1. (001) Ga2Al2SiO8 surface (C2/m, #12), 7.4 Å thick film: DFT (LDA) electron affinity χ 5.5 eV
2. (100) HInO2 surface (Pmn21, #31), 8.2 Å thick film: DFT-PBE electron affinity χ 4.6 eV
3. WSeTe (P63mc, #186), 2D sheet, 2 ML: HSE06@PBE (remark: doubtful) electron affinity χ 4.2 eV
4. skippenite (Bi2Se2Te), 2D sheet, 3 ML: r2SCAN+rVV10 electron affinity χ 4.8 eV
5. 3R-MoSe2 (R3m, #160), 2D sheet, 2 ML: HSE06@PBE (remark: doubtful) electron affinity χ 3.6 eV
6. WTeS (C2/m, #12), 2D sheet, 1-layer slab: RPBE electron affinity χ 3.1 eV
7. In2TeSe, 2D sheet: HSEsol (remark: doubtful) electron affinity χ 4.2 eV
8. Ge5Si3C2 (R3m), (11-20) surface, 3.6 Å film: DFT-PBEsol electron affinity χ 4.6 eV
9. HfGeO4 (Cmmm), (100) surface, 9.8 Å film: DFT-PBE electron affinity χ 7.1 eV
10. AgBiS2 (R-3m), (11-20) surface, 6.2 Å film: PBEsol+D3(BJ) electron affinity χ 4.5 eV
11. (100) LaCuOS surface (P4/nmm, #129), 4.0 Å thick film: PBE+D3(BJ) electron affinity χ 2.9 eV
12. WSSe (Cm, #8), 2D sheet, 2 ML: HSE06@PBE (remark: doubtful) electron affinity χ 3.7 eV
13. SnSSe (P63mc), sheet, 4 layers: rev-vdW-DF2 (remark: doubtful) electron affinity χ 6.1 eV
14. (11-20) PbSnSeTe surface (R3m, #160), 6.6 Å thick film: DFT-PBE electron affinity χ 4.0 eV
15. Hf4S5Se3 (Cm), sheet, 2 layers: r2SCAN+D3(BJ) electron affinity χ 5.1 eV
16. (11-20) ZnSiN2 surface (P3m1, #156), 13.8 Å thick film: DFT-PBE electron affinity χ 4.1 eV
17. (010) CdHgZnTe3 surface (Imm2, #44), 6.7 Å thick film: DFT-PBEsol electron affinity χ 3.8 eV
18. ZnGa2S4 (I-42m), (101) surface, 14.0 Å film: HSE06@PBE electron affinity χ 4.0 eV
19. AsSbSe2Te (R3m, #160), 2D sheet, 3 ML: PBE+D3 (remark: doubtful) electron affinity χ 4.9 eV
20. InGaAs2, (100) film, about 12 Å thick ({11-20} on the underlying hexagonal axes), with Sb for the outermost As: DFT-HSE06 electron affinity χ 3.6 eV
21. InGaSeTe (R3m, #160), 2D sheet, 3 ML: HSE06@PBE (remark: doubtful) electron affinity χ 3.6 eV
22. ceria (CeO2), (111) face, 9.5 Å thick film: PBE+D3(BJ) electron affinity χ 4.5 eV [measured: CeO2 (Fm-3m): electron affinity = 4 eV (from conduction band minimum versus vacuum)]
23. (11-20) SrMgSeTe surface (R3m, #160), 6.5 Å thick film: DFT-HSE06 electron affinity χ 2.3 eV
24. Ge2Al2Se5 (P-3m1, #164), 2D sheet, 1-layer slab: DFT (LDA) electron affinity χ 5.4 eV